Computed values

At the DFT (LDA) level, wurtzite AlN co-doped with Zn (8.33% of cation sites) and Si (8.33% of cation sites) ((0001) film, εxx = εyy = -1%, single SQS cell (Al40Zn4Si4N48)) (remark: not checked against measurements) shows a longitudinal wave velocity along the c axis at constant electric displacement of 10.72 km s⁻¹.

According to B2GP-PLYP-D3(BJ)//ωB97X-D3(BJ), the gas-phase dissociative electron attachment e⁻ + InMe(PH3) → In(PH3) + CH3⁻ (remark: not checked against measurements) has a reaction threshold energy from thermochemistry at 0 K of 2.26 eV.

According to LAK on r²SCAN geometries, a Zn atom (bonded to 4 O; 3.68 Å from the defect) at an O vacancy (charge +2; the missing O was bonded to 4 In; nearest metals In at 1.8 Å, In at 2.2 Å, In at 2.2 Å, In at 2.8 Å and In at 3.6 Å) in amorphous In-Ga-Zn oxide (In:Ga:Zn = 5:1:6) (remark: such values missed their lab check; a learned potential made the glass; includes a lasting rearrangement of the glass) has a ⁶⁷Zn NMR quadrupolar coupling parameter C_Q of 22.4 MHz.

At the a mean-field microkinetic model on rev-vdW-DF2 (worse than guessing on published processes) level, thermal ALD of TiAl on Al-terminated γ-TiAl(110) from Ti(N(CH3)2)2Cl2, then Al(CH3)3 (doses: 10 Pa for 2 s then 100 Pa for 10 s, with 5 s purges) (remark: this model missed its lab check; growth from the precursor alone may be false; the model has no sink for the precursor's carbon, so any that stays limits growth; saturation is unsure, as dense layers rebuild the surface; no growth of TiAl, with solid C favoured; that may be false, as this functional puts deposition too far uphill) shows a net areal density of Al atoms added per cycle at 400 °C of 0.13 atoms/nm² and a net areal density of Ti atoms added per cycle at 400 °C of 0.00 atoms/nm².

At the RPBE//rev-vdW-DF2 level, AlH2Br* → AlHBr* + H* on the Al-terminated Al3Ta(110) surface (remark: the top lies below the separated reactants or products) shows an activation barrier relative to the adsorbed reactant of 0.54 eV and a saddle-point energy with respect to the gaseous reactant of -1.12 eV.

According to ωB97M-V//ωB97X-D3(BJ), the gas-phase dissociative ionization e⁻ + SbEtCl2 → SbCl2 + C2H5⁺ + 2 e⁻ (remark: not checked against measurements) has a reaction threshold energy from thermochemistry at 0 K of 10.39 eV.

At the r²SCAN-D4/SMD//B3LYP-D4 with 12 explicit outer waters level, the reaction [Ir(H2O)6]³⁺ + NH2OH ⇌ [Ir(NH2OH)(H2O)5]³⁺ + H2O in aqueous solution (ligand, in any protonation state: hydroxylamine) (remark: the same calculation in ωB97M-V/SMD missed its lab check; the method's mean absolute error on like measurements is 1.9 log units) shows a log10 K_assoc at T = 25 °C of 11.8.

According to rev-vdW-DF2, dissociation of adsorbed NH2 into NH* and H* on Si-terminated C54 TiSi2(111) (remark: not checked against measurements) has a ΔE of reaction with adsorbates at infinite separation of 0.02 eV.

According to HSE06-D3(BJ)//r²SCAN+rVV10 with a ωB97M-V cluster correction, the etch step (*Ge)2SiF2 + HF(g) → (*Ge)SiF3 + *GeH (HF breaking the Si-Ge back bond; once the site has reacted with 1 F2) on Si0.5Ge0.5(100)-2×1 capped with one F per dimer atom (Si site with initial d(Si–F) = 1.58, 1.59 Å and d(Si–Ge) = 2.37, 2.37 Å, 1.22 nm² supercell) (remark: not checked against measurements; one random arrangement of the alloy) has an E_ads before reaction (negative = bound) of -0.45 eV and a reaction energy referenced to the separated reactants of -1.06 eV.

At the DD-PBE0 on HSE06 geometries level, a Tc-on-Ga substitution in ZnGaInO4 (P2/m, no. 10) (Ga and Zn ordered in rows, charge +2, spin 1, about Cs symmetry, nucleus: In with 6 O at 2.13 to 2.26 Å, 3.67 Å from the atom with the most spin, mean of 2 alike) shows a spin-up minus spin-down electron count in the atom's Voronoi cell of 0.004 electrons.

According to LAK + Boltzmann transport, Al-terminated D513 Ni2Al3(0001) with a flat, clean surface (cleavage plane chosen to leave the surface layer 1.44 Å above the adjacent (Al) layer, primitive (1×1) cell) (remark: the same calculation in r2SCAN missed its lab check on pure metals) has a diffuse scattering fraction 1 - p (0 for specular scattering) of 0.086, a slope of film resistivity versus inverse thickness per surface, thick-film limit of 1.61 μΩ cm nm, a diffuse scattering fraction 1 - p before relaxation (0 for specular scattering) of 0.083 and a resistivity size-effect coefficient per surface, Δρ × t, thick-film limit, diffuse limit (p = 0) of 18.82 μΩ cm nm.

According to ωB97X-D3(BJ), the transition state of the gas-phase protolysis Rh(C2H4)2(acac) + HCl → Rh(C2H4)2Cl + Hacac (singlet path; Hacac: acetylacetone (enol), acac: acetylacetonate) has an abs(ν_imag) of 590 cm⁻¹ and a Hirshfeld partial charge summed over the first reactant's atoms of 0.20 e.